Computed values

| formula | space group | system | theory | calculated gap between filled and empty levels [eV] |
|---|---|---|---|---|
| Ga5Al2As6Sb | R3m | neutral gallium monovacancy (site 5 of 5), cell size N_atoms = 42 | HSE | 0.000 |